First-principles data

## 3C-SiC (F-43m) with B on 3.7% of the C sites (1.8×10²¹ cm⁻³), periodic array of neutral dopants, at the undoped r2SCAN lattice, no spin-orbit coupling
LAK on r2SCAN geometries results
remark: not checked against measurements; its carriers are neither clearly free nor bound; the valence band edge is ill-defined
computed mean energy of the in-gap dopant band (minority spin, VBM = 0): 0.24 eV
computed lower edge of the spin-down (minority) in-gap impurity band relative to E_V: -0.16 eV
computed upper edge of the minority-spin impurity band in the gap, measured from the valence band maximum: 0.54 eV
filling fraction of the minority-spin dopant-induced band in the bandgap: 57 %
B-projected weight of the in-gap impurity band (minority spin): 20 %
projection of the spin-down (minority) in-gap impurity band onto the atoms adjacent to B: 20 %

## SiGe (F-43m) with 6.25% of the Ge atoms replaced by N (1.5×10²¹ cm⁻³), ordered alloy, periodic array of neutral dopants, at the undoped r2SCAN lattice, site symmetry 3m, no spin-orbit coupling
TASK on r2SCAN geometries results
remark: not checked against measurements; another form is close in energy, and other methods may prefer it
computed mean energy of the in-gap dopant band (minority spin, VBM = 0): 1.11 eV
computed lower edge of the spin-down (minority) in-gap impurity band relative to E_V: 0.67 eV
computed upper edge of the minority-spin impurity band in the gap, measured from the valence band maximum: 1.31 eV
filling fraction of the minority-spin dopant-induced band in the bandgap: 0.0 %
N-projected weight of the in-gap impurity band (minority spin): 11 %
projection of the spin-down (minority) in-gap impurity band onto the atoms adjacent to N: 32 %